MgCaSeS (Amm2); revTPSS (remark: doubtful: the cell and its end members may not have kept one structure); energy of mixing from CaMgS2 and CaMgSe2 in the Cmcm structure 16.96 meV/atom